gas-phase ion-pair formation e⁻ + Si(NiPr2) → Si⁻ + NiPr2⁺ (rearranged) + e⁻
functional: r2SCAN-D4//ωB97X-D3(BJ)
remark: not checked against measurements
thermodynamic threshold energy at 0 K: 7.47 eV